At the r²SCAN+U ΔSCF, scaled to measurement level, elpasolite Rb2NaYF6 shows an est. first 4f-to-5d transition energy of Ce(III) in absorption of 3.99 eV.
At the HSE06 level, CuHgInTe3 (C2221) shows a computed minimum direct band gap of 0.60 eV.
At the r²SCAN+rVV10 level, Sb2OSe2 (P4/nmm) shows a net spin moment of 0.00 μB/atom.
According to r²SCAN, the (100) surface of Ni7Si16As (Fm-3m) (no spin) has a surface energy γ of 0.96 J/m^2.
At the r²SCAN level, the (110) orthorhombic HfMoSi surface (Pnma) shows a surface energy γ of 2.63 J/m^2.
According to the study of a defect (r²SCAN, against HSE06's band edges), the N interstitial (N(i)) in alumotantite (AlTaO4) has a defect formation energy at mid-gap under the most favorable growth conditions of 6.23 eV and a ΔE_f of the interstitial (E_F at mid-gap, μ of the pure element) of 5.20 eV.
According to r²SCAN+rVV10, orthorhombic Sb5Se (Imm2) has an elongation of the equilibrium crystal habit of 1.02, an equilibrium morphology flatness of 1.024, a fraction of the Wulff shape covered by the predominant {hkl} family of 19 %, a Wulff-shape surface energy Σγ_hkl A_hkl/ΣA_hkl of 0.37 J/m^2, an E_f of a 5 nm nanoparticle of 0.099 eV/atom and a sphericity Ψ of the equilibrium particle shape of 0.96.
According to r²SCAN, VNi15Sn4 (P4/mmm) has a net spin moment of 0.00 μB/atom.
According to r²SCAN, hexagonal GdNi2Sn (P6_3/mmc) has a density of 9.10 g/cc, a decomposition energy ΔE_d (compound minus competing phases) of 36 meV per atom, an atomisation energy per atom of 4.61 eV/atom and a DOS at the Fermi level of 0.53 per eV per atom.
According to HSE06, BaMg3GeN4 (Cm) has a V/N of 13.6 Å^3/atom.
At the r²SCAN level, Ba3Y2O6 (I4/mmm) shows a depth of the in-gap state of the self-trapped hole of 1.38 eV and a self-trapping energy of the hole polaron of 0.44 eV.
At the r²SCAN level, cubic Y3AgN (Pm-3m) shows a largest atomic magnetic moment of 0.12 μ_B, a saturation magnetic polarisation J_s of 0.13 T, a spin polarization ratio at the Fermi energy (absolute value) of 34 % and an E(lowest non-FM order) − E(FM) of 12 meV per magnetic atom.
At the r²SCAN, initial state alone level, Rb2LiGaF6 (R-3m) (element: Rb) shows a mean initial-state Rb 3d5/2 core-level binding energy of 104.45 eV and a site-to-site spread (max − min) of Rb 3d5/2 binding energies in the initial-state approximation of 0.05 eV.
At the HSEsol level, famatinite-type Cu3AsSe4 shows a net spin moment of 0.00 μB/atom.
At the r²SCAN level, rhombohedral KYMg17 (R3m) shows a net spin moment of 0.00 μB/atom.
At the r²SCAN+rVV10 level, orthorhombic Ca3CuAg (Pmc2_1) shows a compression modulus of 36 GPa.